DFT results

A Ga atom (bonded to 4 O at 1.83 to 1.91 Å) in a-InGaZnO<sub>4</sub> at a low density of 5.53 g/cm³ (pristine structure from quench run 7) was studied in LAK on r2SCAN geometries (remark: such values missed their lab check; a learned potential made the glass), where its quadrupole coupling C_Q of ⁷¹Ga equals -18.4 MHz.